First-principles data

formula & space group & theory & enthalpy of formation [eV atom⁻¹] \\
\hline
CuSrLaTeO6 & F-43m, #216 & r²SCAN & -2.12 \\